Simulation summary

We ran r²SCAN+rVV10 on a surface F atom (bonded to 2 Hf; 0.4 Å below the adsorbate-free surface's top heavy atom; one of 2 alike) beside intact adsorbed aniline on fluorinated monoclinic HfO₂(1̄11) with a surface F density of 18.3 × 10¹⁴ cm⁻² (coverage 0.76 per nm²) (remark: the surface is metastable, as it has a lower form; a bond of the surface opens) and found that its distance from F to its nearest bonded Hf neighbour is 1.98 angstrom and its distance from F to its farthest bonded Hf neighbor is 2.43 angstrom.